| crystal | case | method | remark | result |
|---|---|---|---|---|
| a-In–Ga–Zn–O with cation ratio In:Ga:Zn = 10:1:1 | O atom (neighbours In at 2.16 Å (which has 6 O), In at 2.19 Å (5 O), In at 2.21 Å (5 O), In at 2.41 Å (6 O); 1.77 Å from the defect) at an O vacancy (charge +2; the missing O was bonded to 3 In; nearest metals In at 1.7 Å, In at 2.3 Å, In at 2.4 Å, In at 3.1 Å and In at 3.3 Å) | r²SCAN | such values missed their lab check; a learned potential made the glass; includes a lasting rearrangement of the glass | nuclear quadrupole coupling constant C_Q of ¹⁷O 2.67 MHz; asymmetry parameter η of the electric field gradient tensor 0.73 |
| Zr–Sb pair (neutral atoms, isolated) | lowest-energy state found, separate α and β spatial orbitals | scalar-relativistic PBE0 | unlike r2SCAN's | number of unpaired electrons (n_α − n_β) at r = 0.35 Å 1 |